DFT results

We ran r2SCAN with independent particles and HSE06's gap, at long wavelengths on GaAl4Sb5 (space group Imm2) and found that its long-wave birefringence by independent particles is 0.009 and its long-wave refractive index by independent particles is 3.24.

When Hf7ZrO16 (space group P1, #1) is calculated with Miller's rule for second-harmonic generation (r2SCAN's χ⁽²⁾, scaled to HSE06's gap), the phase-matched effective d at 1064 nm in the best direction is 2.41 pm/V.

When YFe5B2 (space group P4/mmm, #123) is calculated with r2SCAN, the shear modulus is 69 GPa and the Young's modulus is 177 GPa.

We ran r2SCAN+rVV10 on Cs2HgInBr6 (space group Fm-3m) and found that its volume is 34.8 Å³ per atom.